DFT results

We ran HSE on alpha-Li3BO3 and found that its calculated VBM–CBM gap is 7.27 eV.
We ran HSE on SrBi2Se4 (R-3m) and found that its calculated VBM–CBM gap is 1.10 eV.
We ran DD-RSH-CAM with spin-orbit coupling on orthorhombic Bi2SiO5 (Cmc2_1) and found that its calculated VBM–CBM gap is 4.67 eV.
We ran HSE on CsKTe3 (Cmc21) and found that its calculated VBM–CBM gap is 1.07 eV.